Formula  Case  Method  Remark  Thermochemical reaction threshold ΔE(0 K) [eV]
gas-phase dissociative electron attachment e⁻ + RuCpCl → RuCl⁻ + Cp  -  ωB97M-V//ωB97X-D3(BJ)  not checked against measurements  2.99
gas-phase dissociative ionization e⁻ + LaH(OMe)2 → LaH(OMe)⁺ + OCH3 + 2 e⁻  -  CCSD(T)//ωB97X-D3(BJ)  not checked against measurements  9.97
gas-phase dissociative ionization e⁻ + NbCl4(SMe) → NbCl4 + SMe⁺ + 2 e⁻  -  B2GP-PLYP-D3(BJ)//ωB97X-D3(BJ)  not checked against measurements  11.43
the gas-phase dissociative electron attachment e⁻ + CH2OMe → CH3OCH⁻ + H  parent molecule: methoxymethyl radical  PBE0-D3(BJ)//ωB97X-D3(BJ)  not checked against measurements  3.77
Cl-loss channel forming ZrCl(NH$_2$)$_2$⁻ in DEA to gaseous ZrCl$_2$(NH$_2$)$_2$  -  CCSD(T)//ωB97X-D3(BJ)  not checked against measurements  4.44
gas-phase dissociative electron attachment e⁻ + AsH(OMe) → AsH⁻ + OCH3  -  CCSD(T)//ωB97X-D3(BJ)  not checked against measurements  1.76
Br⁻ + RuCl2⁺ ion-pair channel of gas-phase RuCl2Br under electron impact  -  r²SCAN-D4//ωB97X-D3(BJ)  not checked against measurements  8.44
gas-phase ion-pair formation e⁻ + EtNH2 → C2H5⁺ + NH2⁻ + e⁻  parent molecule: ethylamine  B2GP-PLYP-D3(BJ)//ωB97X-D3(BJ)  not checked against measurements  10.93
gas-phase dissociative electron attachment e⁻ + Bi(vinyl) → Bi + C2H3⁻  -  B2GP-PLYP-D3(BJ)//ωB97X-D3(BJ)  not checked against measurements  1.56
gas-phase electron-impact dissociative ionization GeHF + e⁻ → H⁺ + GeF + 2e⁻  -  PBE0-D3(BJ)//ωB97X-D3(BJ)  not checked against measurements  16.35
gas-phase electron-impact dissociative ionization SOCl$_2$ + e⁻ → O⁺ + SCl$_2$ + 2e⁻  -  B2GP-PLYP-D3(BJ)//ωB97X-D3(BJ)  not checked against measurements  17.97
gas-phase dissociative electron attachment e⁻ + Mg(OH)(OEt) → Mg(OH) + OEt⁻  -  r²SCAN-D4//ωB97X-D3(BJ)  not checked against measurements  2.24
gas-phase dissociative electron attachment e⁻ + CoCl2(PMe3) → CoCl(PMe3)⁻ + Cl  -  B2GP-PLYP-D3(BJ)//ωB97X-D3(BJ)  not checked against measurements; a ground state's spin is unsure; spin-contaminated; an electronic state is unsure  3.44
gas-phase electron-impact dissociative ionization SiFBrI$_2$ + e⁻ → I⁺ + SiFBrI + 2e⁻  -  PBE0-D3(BJ)//ωB97X-D3(BJ)  not checked against measurements  13.37
gas-phase dissociative electron attachment e⁻ + Mo(NMe2)2 → Mo(NMe2) + NMe2⁻  -  ωB97M-V//ωB97X-D3(BJ)  not checked against measurements  2.65
I-loss channel forming SiFBrI⁻ in DEA to gaseous SiFBrI$_2$  -  r²SCAN-D4//ωB97X-D3(BJ)  not checked against measurements  0.09
dissociative ionization of gas-phase GaOCl by electron impact to give GaO⁺ + Cl + 2e⁻  -  B2GP-PLYP-D3(BJ)//ωB97X-D3(BJ)  not checked against measurements  13.72
the gas-phase dissociative ionization e⁻ + Ti(tBu)Cl3 → TiCl3⁺ + tBu + 2 e⁻  -  ωB97M-V//ωB97X-D3(BJ)  not checked against measurements  11.02
electron-induced heterolytic cleavage POCl$_3$ → PCl$_3$⁺ + O⁻ in the gas phase  -  B2GP-PLYP-D3(BJ)//ωB97X-D3(BJ)  not checked against measurements  13.51
gas-phase dissociative ionization e⁻ + AlF3(OMe2) → AlF2(OMe2) + F⁺ + 2 e⁻  -  CCSD(T)//ωB97X-D3(BJ)  not checked against measurements  24.52
gas-phase dissociative ionization e⁻ + TiF4(NCMe) → TiF3(NCMe)⁺ + F + 2 e⁻  NCMe: acetonitrile  PBE0-D3(BJ)//ωB97X-D3(BJ)  not checked against measurements  12.06
electron-induced heterolytic cleavage MoOF$_4$ → MoF$_4$⁺ + O⁻ in the gas phase  -  CCSD(T)//ωB97X-D3(BJ)  not checked against measurements; some of this molecule's thresholds have a large triples correction  14.14
the gas-phase ion-pair formation e⁻ + InMeBr2 → InBr2⁻ + CH3⁺ + e⁻  -  CCSD(T)//ωB97X-D3(BJ)  not checked against measurements  9.06
gas-phase dissociative ionization e⁻ + AlH(NHtBu) → AlH + NHtBu⁺ (rearranged) + 2 e⁻  -  ωB97M-V//ωB97X-D3(BJ)  not checked against measurements  7.55